LDA run on MgZrIrAl (F4̄3m), on the lattice of MgZrIrIn finished: calculated band gap = 0.83 eV
vdW-DF3-opt2 run on GeSe (R3̄m), +3.6% shear strain between [1-100] and [11-20] finished: energy relative to the unstrained cell = 3.759 meV/atom, shear stress = 1.422 GPa
PBEsol run on TiNbAu (P4/nmm), +1.6% uniaxial strain along [100] finished: volume = 16.8 Å³/atom
PBEsol run on Ti₃RuAl₃Sn₂ (P6̄2m) finished: density of states within about 0.2 eV of the Fermi level = 0.749 states/eV per atom, shear modulus (Hill average) = 47.01 GPa, Young's modulus (Hill average) = 123.2 GPa, elastic constant C11 = 155.6 GPa, elastic constant C12 = 88.93 GPa, elastic constant C13 = 78.37 GPa
EAM (force field) run on L11 PtAg (remark: without LO-TO splitting) finished: highest zone-center phonon = 186 cm-1
r2SCAN run on SnCd2SSe2 (P3m1) finished: lattice constant a = 4.057 Å, lattice constant c = 9.874 Å, density = 6.294 g/cm³, mean distance to the nearest neighbour = 2.826 Å
LAK run on NbV₄W (F4̄3m) finished: density of states within about 0.2 eV of the Fermi level = 0.378 states/eV per atom
HSE12s run on Zr2VAl3 (R-3m), -1.2% uniaxial strain along [0001] finished: magnetic moment = 0.31 μB/atom
r²SCANh run on In₂Ga₂AlSb₅ (Imm2) finished: volume = 31.1 Å³/atom
HSE06 run on CuCd2GaSe4 (I-4) finished: volume = 25.4 Å³/atom
HSE06 run on AuPbAs (P3m1) finished: volume = 24.3 Å³/atom
PBEsol run on CoPt3 (R-3m) finished: lowest optical phonon at the zone centre (negative if imaginary) = 55.68 cm⁻¹
HSE06 run on SrNa₂SiTe₄ (I222), on the lattice of SrAg2SiTe4 finished: calculated smallest direct gap = 1.611 eV
rVV10 run on NiTeSe₄ (P1̄) finished: lowest optical phonon at the zone centre (negative if imaginary) = 62.36 cm⁻¹
PBEsol run on Al₂CO (I4̄2d) finished: hole mass (harmonic mean over directions) = 1.272 m_e, shear modulus (Hill average) = 77.99 GPa, Young's modulus (Hill average) = 201.2 GPa, elastic constant C11 = 197.4 GPa, elastic constant C12 = 148.3 GPa
PET-OMAD-S (machine-learned potential) run on SiC (P3m1), +1.5% biaxial strain in the (11-20) plane finished: lowest optical phonon at the zone centre (negative if imaginary) = 159.8 cm⁻¹
r2SCAN run on In5As3SO2 (Pmm2), +1.6% uniaxial strain along [100], other dimensions held finished: calculated band gap = 0.00 eV
MS0 run on K₂CN₂ (C2/m) finished: formation energy = -0.52 eV/atom
PBEsol run on V₆Ge₂P (P6̄2m) finished: lowest optical phonon at the zone centre (negative if imaginary) = 111.8 cm⁻¹
PBEsol run on Ba₂CoZnN (P4/mmm) finished: lowest optical phonon at the zone centre (negative if imaginary) = 32.66 cm⁻¹
r²SCAN-L run on AgScS2 (P3m1) finished: formation energy = -1.39 eV/atom
HSE06 run on CaMo₂O₄ (I4₁/amd), +1.2% uniaxial strain along [100] finished: calculated smallest direct gap = 2.199 eV, largest spin moment on one atom = 1.794 μB, energy relative to the unstrained cell = 1.411 meV/atom, uniaxial stress, positive in tension = 3.065 GPa
mBEEF run on Ti₂W₂Ru (I4/mmm) finished: volume = 15.0 Å³/atom
r2SCAN run on LiFeHf₂O₆ (R3) (remark: doubtful) finished: electron effective mass = 4.85 m_e